DFT results

Within DFT (PBE), SrPbZrSnO6 [Pm, no. 6] (remark: doubtful) is found to have a hole mass (harmonic mean over directions) of 1.676 m_e.